First-principles data

[GGA-PBEsol] CsICl6 (R-3): harmonic mean of the directional hole effective masses = 1.852 m₀, median energy of optical transitions = 4.524 eV
[optB86b-vdW] Zr2FeIn3 (P63/mmc), lattice fixed to that of Zr2FeAl3: electronic density of states near the Fermi level (within about 0.4 eV) = 0.807 states/eV per atom, DOS spin polarization near EF = 7.11 %
[DFT-LDA] BeCd6Se7 (R3) (remark: doubtful: it includes the strain energy of another functional's geometry): formation energy per atom = -0.5 eV atom⁻¹
[GGA-PBEsol] MgAgZn2Se4 (Fmm2): cell volume per atom = 24 Å³/atom
[r2SCAN meta-GGA] IrPd2Ge4 (P-1), uniaxially strained by -2% along [001]: maximum first-shell Ge–neighbour separation r_max = 2.647 Å, average lateral strain = 0.956 %
[PET-OMat-S (machine-learned potential)] MgNiZn10 (Imm2): cell volume per atom = 15 Å³/atom
[GGA-PBEsol] BaAg2GeS4 (I222): formation energy per atom = -0.8 eV atom⁻¹
[HSE06 hybrid DFT] TiNi3SiGe (P-6m2), at 4 GPa: calculated band gap = 0.0 eV
[HSE06 hybrid DFT] Pb2SnZnTe4 (Pm): average distance from the Te site to the atoms in its nearest-neighbour shell = 2.914 Å
[rev-vdW-DF2] As8SeS5Te6 (Pm): formation energy per atom = -0.1 eV atom⁻¹
[GGA-PBEsol] Ba3PbO4 (Amm2): calculated band gap = 1.8 eV
[GGA-PBEsol] Ga3InAlN5 (R3m): cell volume per atom = 10 Å³/atom
[HSE06 hybrid DFT] ordered Al0.5Ga0.5N (P3m1): energy relative to the P-3m1 ordering = 2.199 meV/atom
[GGA-PBEsol] TaNi2Pd (Pmmn): cell volume per atom = 13 Å³/atom
[PET-OMAD-S+D3(BJ) (machine-learned potential)] C17H22B10 (P-1) (remark: without LO-TO splitting): maximum zone-center phonon frequency (no LO-TO splitting) = 3115 cm⁻¹
[HSE06 hybrid DFT] Ta2CrSi2C5 (P3m1) (remark: doubtful): magnetization M = 0.0 μB/atom
[DFT-LDA] CoPtNiSi3 (Pmm2), +0.5% equibiaxial strain in (100): electronic density of states near the Fermi level (within about 0.2 eV) = 0.547 states/eV per atom
[PET-OMat-S (machine-learned potential)] Ti2CoAl (I4/mmm) (remark: without LO-TO splitting): maximum zone-center phonon frequency (no LO-TO splitting) = 332 cm⁻¹
[PET-OMat-S (machine-learned potential)] WNi (Pmma): cell volume per atom = 13 Å³/atom
[r2SCAN meta-GGA] LiNbIrAl (F-43m): formation energy per atom = -0.7 eV atom⁻¹
[MACE-MPA-0 (machine-learned potential)] Fe2Pd5Ni3 (C2/m): lowest optical phonon frequency at Γ (imaginary shown as negative) = 81.52 cm⁻¹
[HISS+SOC] C12H8AgN5O3 (C2): calculated minimum vertical band gap = 4.029 eV
[r2SCAN meta-GGA] Pb2AlBiO6 (Fm-3m): electron band mass = 0.24 m₀
[SG4] Zr3TaSn2 (P-3m1): formation energy per atom = -0.4 eV atom⁻¹
[r²SCAN+rVV10] Fe3GeO4 (I-42m) (remark: not the ground state): cell volume per atom = 13 Å³/atom
[r2SCAN meta-GGA] Hf4Mn2Fe3Co3 (P-1): electronic density of states near the Fermi level (within about 0.4 eV) = 0.676 states/eV per atom, DOS spin polarization near EF = -19.41 %, maximum spin magnetic moment on a single atom = 2.598 μ_B
[PET-MAD-S 1.6+D3(BJ) (machine-learned potential)] NaCdF3 (Pm-3m): formation energy per atom = -2.5 eV atom⁻¹
[r2SCAN meta-GGA] Cs2CuIrBr6 (Fm-3m), on the lattice of Cs2CuIrCl6: average nearest-neighbor distance = 2.684 Å, mean bond length between the Br site and its 2 nearest neighbours = 2.485 Å
[GGA-PBEsol] In3GaAl2As6 (C222): harmonic mean of the directional hole effective masses = 0.072 m₀
[DFT-LDA] ordered Na0.25Li0.75O (P1), atomic ordering with P1 symmetry (remark: doubtful: it includes the strain energy of another functional's geometry): energy relative to the Cm ordering = -26.18 meV/atom
[AM05] SrIrRu (Imma): electronic density of states near the Fermi level (within about 0.2 eV) = 1.379 states/eV per atom
[r2SCAN meta-GGA] GeHgS2 (P3m1) (remark: doubtful: the cell is unstable against strain in DFT): elastic constant C11 = 99.89 GPa, elastic constant C12 = 43.21 GPa, elastic constant C13 = 3.99 GPa, elastic constant C33 = 20.52 GPa, elastic constant C44 = -6.68 GPa